First-principles data

Formula & Case & Functional & Remark & Solution energy per Ga from beta-Ga2O3, precipitating monoclinic ZrO2 [eV per Ga] & Doping-induced change in the vacuum level difference (dopant-side surface minus opposite surface) [eV] \\
\hline
free-standing (001) slab of monoclinic (P21/c) ZrO2 with 6 cation layers & 2×1 cell, bare, doped with 2 Ga for Zr and 1 O vacancy per 54 Å² cell, dopants in the second cation layer & r²SCAN on r²SCAN+rVV10 geometries & not checked against measurements; the doped film is only metastable & 0.623 & 0.34 \\